Calculated properties

DFT (PBE) predicts that the strontium calcium tin oxide SrCaSn₂O₆ (I4̄2m) (remark: doubtful) has a reciprocal of the direction-averaged inverse hole effective mass of 1.604 mₑ.

r2SCAN meta-GGA gives ScInGa₄Al₆N₁₂ (P1) (remark: doubtful) a reciprocal of the direction-averaged inverse hole effective mass of 0.706 mₑ.

PBE+D4 gives Al6As3Sb2P (Cm) a reciprocal of the direction-averaged inverse hole effective mass of 0.248 mₑ, a Hill-averaged shear modulus G_H of 38.10 GPa, a polycrystalline Young's modulus (Hill) of 96.21 GPa and a highest phonon frequency at q = 0 for the cell used in the calculation of 427.0 cm-1.

r2SCAN+rVV10 gives GeSb₂S₂Te₂ (R3m) a reciprocal of the direction-averaged inverse hole effective mass of 0.374 mₑ.

vdW-DF-cx gives InGa2AlO6 (R3) (remark: doubtful) a reciprocal of the direction-averaged inverse hole effective mass of 1.605 mₑ.

DFT (PBEsol) gives the indium aluminum gallium antimonide In₃Al₂GaSb₆ (C2) (remark: doubtful: the gap is so narrow that the bands may be inverted) a reciprocal of the direction-averaged inverse hole effective mass of 0.042 mₑ.

DFT (PBEsol) gives Sn₃SiGe₂N₈ (Pm) (remark: doubtful) a reciprocal of the direction-averaged inverse hole effective mass of 1.851 mₑ.

DFT (PBEsol) gives the aluminum indium gallium arsenide AlIn₂Ga₅As₈ (I4̄m2) (remark: doubtful: the gap is so narrow that the bands may be inverted) a reciprocal of the direction-averaged inverse hole effective mass of 0.050 mₑ.

PBEsol+U gives the sodium silver oxide Na₃AgO₂ (R3̄c) (remark: doubtful) a reciprocal of the direction-averaged inverse hole effective mass of 2.671 mₑ.

vdW-DF2 predicts that a freestanding sheet of α-molybdic oxide (Pnma) (1 monolayer) has a reciprocal of the direction-averaged inverse hole effective mass of 1.261 mₑ.

LDA+U gives Al2TaVO8 (I-4) (remark: doubtful) a reciprocal of the direction-averaged inverse hole effective mass of 1.530 mₑ.

vdW-DF-cx gives the potassium lanthanum titanium oxide KLaTi₂O₆ (I4̄2m) (remark: doubtful) a reciprocal of the direction-averaged inverse hole effective mass of 1.192 mₑ.

PBE+D3(BJ) predicts that the magnesium tin oxide MgSn₅O₆ (Cm) has a reciprocal of the direction-averaged inverse hole effective mass of 0.881 mₑ.

rVV10 gives Ge4SSe3 (Pm) a reciprocal of the direction-averaged inverse hole effective mass of 0.531 mₑ, a Hill-averaged shear modulus G_H of 16.01 GPa, a polycrystalline Young's modulus (Hill) of 40.62 GPa and a Poisson's ratio (Voigt–Reuss–Hill average) of 0.269.

DFT (PBEsol) gives Zn5Se2Te3 (R3m) a reciprocal of the direction-averaged inverse hole effective mass of 0.202 mₑ, a Hill-averaged shear modulus G_H of 25.32 GPa, a polycrystalline Young's modulus (Hill) of 65.89 GPa, a C11 of 94.57 GPa and a C12 of 37.90 GPa.

PBE+D4 gives the cadmium mercury zinc sulfide CdHg₂ZnS₄ (Cm) (remark: doubtful: the gap is so narrow that the bands may be inverted) a reciprocal of the direction-averaged inverse hole effective mass of 0.124 mₑ.

DFT (PBEsol) predicts that Al₅InAs₄Sb₂ (C222) has a reciprocal of the direction-averaged inverse hole effective mass of 0.207 mₑ and a ΔH_mix relative to In₃As₂Sb (I4̄m2) and Al₃As₂Sb (I4̄m2) of 8.381 meV atom⁻¹.

rev-vdW-DF2 predicts that the cadmium manganese chloride CdMnCl₄ (P2/m) (remark: doubtful) has a reciprocal of the direction-averaged inverse hole effective mass of 1.988 mₑ.

r2SCAN+D3(BJ) gives WMo₂S₃Se₃ (Cm) a reciprocal of the direction-averaged inverse hole effective mass of 0.789 mₑ.

DFT (PBE) predicts that B₂TaNbO₈ (I4̄m2) has a reciprocal of the direction-averaged inverse hole effective mass of 1.883 mₑ, a Hill-averaged shear modulus G_H of 151.3 GPa, a polycrystalline Young's modulus (Hill) of 380.7 GPa, a highest phonon frequency at q = 0 for the cell used in the calculation of 956.1 cm-1, a ΔH_mix relative to BNbO₄ (I41/amd) and BTaO₄ (I41/amd) of 0.039 meV atom⁻¹ and a Poisson's ratio (Voigt–Reuss–Hill average) of 0.258.

DFT (PBEsol) gives the cadmium magnesium zinc telluride Cd₂Mg₅Zn₃Te₁₀ (Pm) a reciprocal of the direction-averaged inverse hole effective mass of 0.326 mₑ and a ΔH_mix relative to CdZn₄Te₅ (R3m) and CdMg₄Te₅ (R3m) of 10.35 meV atom⁻¹.

DFT (PBEsol) predicts that Zn₅S₄Se (R3m) has a reciprocal of the direction-averaged inverse hole effective mass of 0.384 mₑ, a Hill-averaged shear modulus G_H of 32.96 GPa, a polycrystalline Young's modulus (Hill) of 86.31 GPa, a C11 of 122.3 GPa and a C12 of 57.57 GPa.

DFT-LDA gives a sheet of 1T-HfSe2 (P-3m1) (1 layer) a reciprocal of the direction-averaged inverse hole effective mass of 0.165 mₑ.

DFT (PBEsol) predicts that sinoite (disilicon dinitride oxide) has a reciprocal of the direction-averaged inverse hole effective mass of 2.328 mₑ.